Computed values

According to harmonic transition-state theory on r2SCAN+rVV10//rev-vdW-DF2, the dissociation of adsorbed CH3OH into adsorbed CH2OH and H on Cl-precovered Ru(0001) (5.9 Cl atoms per nm²) (1.02 nm² cell) (remark: the same calculation in rev-vdW-DF2 missed its lab check on clean surfaces' barriers; any barrier to entering the layer is left out) has a log10 of the reaction probability per collision from the gas (300 °C, if the layer doesn't block it) of -2.5.
At the harmonic transition-state theory on RPBE//rev-vdW-DF2 level, the reaction Mo(acac)3* → Mo(CH3C(O)CC(CH3)O)(acac)2* + H* on Mo(110) precovered with 6.8 NH per nm² (1.75 nm² cell, acac: acetylacetonate) (remark: may be too fast, as any rise to the separated fragments isn't counted) shows a log10 of the reaction probability per collision from the gas (300 °C, if the layer doesn't block it) of -24.3.
According to harmonic transition-state theory on r2SCAN+rVV10//rev-vdW-DF2, the reaction Rh(EtCp)(chd)* → Rh(chd)* + (EtCp)* on Rh(111) precovered with 7.6 O per nm² (1.57 nm² cell, chd: 1,3-cyclohexadiene) (remark: the same calculation in rev-vdW-DF2 missed its lab check on clean surfaces' barriers; the layer has a lower arrangement that the search missed; counts from the reactant's rearranged layer; the top may be too high, as its layer is in a higher form than the reactant's; the search may have missed a lower arrangement of the layer; any barrier to entering the layer is left out; DFT didn't follow the whole path; the slab's lower magnetic state isn't used; may be too fast, as any rise to the separated fragments isn't counted) has a log10 of the reaction probability per collision from the gas (300 °C, if the layer doesn't block it) of -4.2.
According to harmonic transition-state theory on r2SCAN+rVV10//rev-vdW-DF2, the reaction Ir(CH2CHCH2)(CO)3* → Ir(CH2CCH2)(CO)3* + H* on Ir(111) precovered with 7.4 O per nm² (1.61 nm² cell) (remark: the same calculation in rev-vdW-DF2 missed its lab check on clean surfaces' barriers; the barrier may be far too high, as the path may not begin at the reactant's lowest pose; may be too fast, as any rise to the separated fragments isn't counted) has a log10 of the reaction probability per collision from the gas (300 °C, if the layer doesn't block it) of 0.0.
At the harmonic transition-state theory on RPBE//rev-vdW-DF2 level, the reaction Ti(N(CH3)2)3(Cp)* → Ti(N(CH3)2)3* + (Cp)* on Si-terminated C54-TiSi2(111) precovered with 13.2 H per nm² (1.82 nm² cell) (remark: the surface itself rearranges; counts from the reactant's rearranged layer; the top may be too high, as its layer is in a higher form than the reactant's; the search may have missed a lower arrangement of the layer; may include a further rebuilding of the surface; may be too fast, as any rise to the separated fragments isn't counted) shows a log10 of the reaction probability per collision from the gas (300 °C, if the layer doesn't block it) of -27.7.